{"compound": "GaIn3Sb2PAs", "space_group": "Pm, monoclinic", "method": "HSE06", "remark": "doubtful: it includes the strain energy of another functional's geometry", "energy of mixing from GaIn3P3As and GaIn3Sb3As in the Pm structure [meV/atom]": 29.38}